| crystal | space group | case | functional | remark | result |
|---|---|---|---|---|---|
| rhombohedral GaBAs2 | No. 160 | - | HSE06@PBE | - | calculated lowest direct bandgap 0.841 eV |
| Ti3O5 | Cmcm | (001) surface, 5.0 Å film | GGA-PBEsol | - | maximum atom-resolved spin moment 0.000 Bohr magnetons |
| monoclinic Si3CGe2 | No. 8 | B dopant on a C site (site 2 of 2), with 25% boron | GFN1-xTB (tight binding) | - | DOS within ~0.4 eV of E_F 0.159 states/eV per atom |
| Ge3Si3N8 | P-6 | C substituting for N (next to 3 Si), 1 in 16 | r²SCAN | - | cell length a 7.887 Å; cell length c 2.987 Å; average of the 3 shortest interatomic distances from the doping site 1.823 Å; volume change per atom 1.525 % |
| monoclinic Ni3Al4 | No. 12 | - | vdW-DF-cx | doubtful: it includes the strain energy of another functional's geometry | enthalpy of formation -0.4 eV per atom |
| ZnSiN2 | P3m1 | (11-20) surface, 7.7 Å film | PET-MAD-S 1.6 (machine-learned potential) | - | surface formation energy 1.2 J m⁻² |
| orthorhombic Ni2GeSi | No. 26 | (010) slab, 16.9-Å-thick slab | GGA-PBEsol | - | density of states at the Fermi energy 0.461 states/eV per atom |
| Zr2S2SeTe | Pm | sheet, 1 layer | DFT-LDA | doubtful | DOS within ~0.2 eV of E_F 0.136 states/eV per atom |
| rock-salt ThSb | - | (001) slab, 15.7-Å-thick slab | r2SCAN+rVV10 | - | DOS within ~0.2 eV of E_F 0.603 states/eV per atom |
| orthorhombic Ta3Nb2C5 | No. 71 | - | PET-OMat-S (machine-learned potential) | - | isotropic shear modulus μ (Hill approximation) 170.7 GPa; E_Hill 431.6 GPa |
| Ta3Zr2NbN3 | Cm | - | GGA-PBE | - | DOS within ~0.4 eV of E_F 0.359 states/eV per atom |
| orthorhombic Pd3Li3Al2 | No. 25 | neutral Al vacancy (site 1 of 2), relative to the pure elements, supercell of 32 atoms | SevenNet-l3i5 (machine-learned potential) | - | formation energy E_f 1.6 eV |
| orthorhombic TaNb2Co3Ge2Si | No. 38 | - | GGA-PBEsol | - | spin polarization near E_F -3.12 %; maximum atom-resolved spin moment 0.379 Bohr magnetons; ΔH_mix relative to Nb3Co3Ge2Si (P-62m) and Ta3Co3Ge2Si (P-62m) -1.414 meV per atom |
| rhombohedral Pb2SSe | No. 166 | (11-20) slab, 6.4-Å-thick slab | PBE+rVV10L | - | electron work function 4.3 eV |
| monoclinic InCu3O2 | No. 3 | - | GGA-PBE | doubtful | cell length a 4.685 Å |
| trigonal TaWC | No. 156 | (11-20) slab, 6.1-Å-thick slab | PET-MAD-S 1.6 (machine-learned potential) | - | surface formation energy 3.8 J m⁻² |